hydrogen abstraction from N<sub>2</sub>H<sub>4</sub>* by acac*, yielding NH<sub>2</sub>NH* and Hacac*, on Ni(111), Hacac: acetylacetone (enol), acac: acetylacetonate
functional: harmonic transition-state theory on r2SCAN+rVV10//rev-vdW-DF2
remark: the same calculation in rev-vdW-DF2 missed its lab check on barriers
log10 of the forward rate constant in s⁻¹ at 200 °C, per site at unit coverages: 7.2
log10 of the forward rate constant in s⁻¹ at 300 °C, per site at unit coverages: 8.1
log10 of the forward rate constant in s⁻¹ at 400 °C, per site at unit coverages: 8.7
log₁₀(k_−1/s⁻¹), reverse step, per site with θ = 1 for each reacting adsorbate, T = 300 °C: 8.6

monoclinic hafnium dioxide, Li replacing Hf, M<sub>tot</sub> = 3 μ_B at q = +2, M<sub>tot</sub> = 2 μ_B at q = +1
functional: HISS
remark: the same atoms are lower as another defect; the spin is unsure; the host also self-traps holes; from an extrapolated curve; such barriers missed their lab check, and real ones can be far lower
classical hole trapping barrier from configuration-coordinate potential energy curves, defect charge +1 before capture: 0.07 eV
activation barrier for capture of a hole at charge +1, Marcus model: 0.07 eV

pristine (100) surface of TiN, reaction Ru(EtCp)2 → C14H17Ru* + H* (by C-H scission, on the surface's metal atoms; Ru(EtCp)2 = bis(ethylcyclopentadienyl)ruthenium) at a full inhibitor layer of hexamethyldisilazane (bound by SiMe3(NHSiMe3) → Si2C6H18N* + ½ H2; 1.7 per nm²), 1.78 nm² surface unit cell, gas-phase pressure of 10 Pa
functional: transition-state theory on r2SCAN+rVV10
remark: not checked against measurements; its electronic state is in doubt; with estimated vibrations
Arrhenius activation energy of the reaction from the adsorbed state at 250 °C: 2.20 eV
log10 of the prefactor of the reaction from the adsorbed state in s⁻¹ at 250 °C: 13.5
log10 of the surface reaction rate constant relative to the adsorbed state, k in s⁻¹, T = 250 °C: -7.7
log10 of the reverse rate constant in s⁻¹ at 250 °C: 6.3
lg of the reactive collision probability at the surface at 250 °C: -16.9

C at the Σ3 (111)[1-10] symmetric tilt grain boundary in fcc Ir, one solute atom per 0.77 nm²
functional: r2SCAN
remark: only its sign was checked against measurements
Rice-Wang change in work of separation per solute atom, solute at its most stable site on either fracture surface (negative if embrittling): -2.38 eV
change in ideal work of separation per area, solute in its most stable free-surface site on either side: -0.50 J m-2